Within r²SCAN+rVV10, trigonal RbNiAsF6 in #143 is found to have an E_f of -2.36 eV per atom.
monoclinic Na5InO4 in #12 was studied in GAM, where its CBM effective mass equals 0.34 m₀.
tetragonal Ru2Rh in #139 was studied in PBEsol, where its phonon contribution to the basal-plane electrical resistivity at room temperature equals 7.115 μΩ-cm, its ρ_c (phonon-limited, 300 K) equals 9.585 μΩ-cm and its electron mean free path at room temperature equals 7.212 nm.
monoclinic InSn2 in #12 was studied in PET-OMat-S (machine-learned potential), where its volume equals 28.1 Å³ per atom.
Within PBEsol, cubic HfIr7 in #225 is found to have an E_f of -0.37 eV per atom.
Within HSE06, HfTa2N in P4/nmm (at 2 GPa) is found to have a D(E) averaged from about 0.2 eV below to about 0.2 eV above E_F of 0.448 states/eV per atom.
Within r²SCAN+SOC, trigonal Sc2CF2 in #164 is found to have an E_f of -2.74 eV per atom.
Within PBEsol, tetragonal Ta3W2Mo in #123 is found to have a volume of 16.4 Å³ per atom.
Within PBEsol+D3(BJ), rhombohedral AlN in #160 (-1.6% uniaxial strain along [0001]) is found to have a ΔE vs. the undeformed cell of 3.222 meV atom⁻¹ and a longitudinal stress in uniaxial tension (+) or compression (−) of -6.243 GPa.
Within r²SCAN-L, tetragonal ScZrGe2As2 in #99 is found to have a volume of 19.2 Å³ per atom.
Within SG4, Ba5Au2O8 in I4/mmm is found to have a computed direct gap E_g,dir of 1.325 eV.
Within SevenNet-l3i5 (machine-learned potential), cubic ZnCuSi in #216 is found to have an isotropic aggregate V_P of 4.515 km/s, a v_t (polycrystal) of 1.904 km/s and a Debye temperature from elastic constants of 257.1 K.